Compound	System	Theory	Remark	Result
subsurface interstitial O beneath the Mo/Si-terminated tetragonal MoSi2(110) surface	areal oxygen concentration 1.9 nm⁻², lowest-energy configuration with the atom in the first 2.15 Å below the surface	rev-vdW-DF2	a host atom moved far off its site	vibrational wavenumber of O in the frozen host (lowest of its three modes) 234 cm⁻¹; vibrational wavenumber of O in the frozen host (intermediate mode of three) 254 cm⁻¹; O vib. freq. (fixed host, max. of 3 modes) 522 cm⁻¹
TS for inward diffusion of O at Ru(10-11)	most weakly bound O adatom at a coverage of 15.1 atoms/nm² (10 per cell), the rest remaining adsorbed, between its most stable surface site and its most stable subsurface site within 2.15 Å of the surface	rev-vdW-DF2	the highest saddle may be that of a move along the surface	lower transverse-mode frequency of oxygen in the rigid-lattice approximation 501 cm⁻¹; frozen-host vibration frequency of the oxygen atom for the harder of its two modes transverse to the path 560 cm⁻¹
transition state for O diffusion into Sc-terminated ScSi(010)	axes c < a < b, the most weakly bound atom of an adsorbed layer of 5.2 O atoms/nm² (3 per cell), with the others left on the surface, between its most stable site on the surface and that up to 2.15 Å deep	rev-vdW-DF2	-	lower transverse-mode frequency of oxygen in the rigid-lattice approximation 291 cm⁻¹; frozen-host vibration frequency of the oxygen atom for the harder of its two modes transverse to the path 535 cm⁻¹